Computed values

Calculations on a 2D slab of ZrSnS2Se2 (Pm, monoclinic) (layer count 2) with PBE+D3(BJ) yield a density of states N(E) averaged over approximately EF ± 0.2 eV of 0.170 states/eV per atom.
With rev-vdW-DF2, we obtain for the neutral antimony vacancy (V_Sb) (site 1 of 2) in GeSb2Se4 (R3m, rhombohedral) (28 atoms per supercell) an average nearest-neighbor outward relaxation at the defect site of -0.014 Å and a largest atomic shift in the host crystal of 0.160 Å.
With DFT-LDA, we obtain for a substitutional zirconium impurity at the hafnium site (Zr_Hf) (site 1 of 3) in Hf5TiN6 (P4/mmm, tetragonal) (doped with 20% zirconium) a density of states N(E) averaged over approximately EF ± 0.4 eV of 0.328 states/eV per atom.
With DFT (PBEsol), we obtain for germanium nitride (I-43d, cubic) an a-axis length of 6.811 Å.
With DFT (r2SCAN), we obtain for a substitutional cadmium impurity at the bismuth site (Cd_Bi) in a sheet of SnBiSbSe4 (1 in every 4 substituted) a substitution energy of 0.04 eV.
Calculations on the (111) fcc cobalt surface (10.0-Å-thick slab) with PW91 yield an E_vac − EF of 5.14 eV. As measured, Co (fcc, Fm-3m) has a work function of 5 eV.
Calculations on the (110) ordered NiGe0.5Si0.5 surface (Pmm2, orthorhombic) (9.1-Å-thick slab) with DFT (PBE) yield a surface formation energy of 0.74 J m⁻².
Calculations on the (010) ordered Zr0.5Ti0.5C surface (Pmmn, orthorhombic) (9.0-Å-thick slab) with DFT (PBEsol) yield an E_vac − EF of 4.19 eV.
With DFT (PBE), we obtain for the (100) ordered Sn0.5Ge0.5O2 surface (Cmmm, orthorhombic) (13.1-Å-thick slab) a mean nearest-neighbour (NN) spacing of 1.929 Å, a vertical distance between the film's topmost and bottommost nuclei of 12.69 Å and a minimum distance between any two atoms of 1.826 Å.
Calculations on the (110) ordered Hf0.5Ti0.5N surface (P4/mmm, tetragonal) (8.8-Å-thick slab) with DFT (PBEsol) (remark: doubtful: it includes the strain energy of another functional's geometry) yield a surface formation energy of 1.69 J m⁻².
Calculations on the (0001) α-quartz germanium dioxide surface (9.6-Å-thick slab) with DFT (PBE) yield a surface formation energy of 0.50 J m⁻².
Calculations on Ti3Hf2C2N3 (R3m, rhombohedral) with DFT (PBE) yield a density of states N(E) averaged over approximately EF ± 0.4 eV of 0.301 states/eV per atom.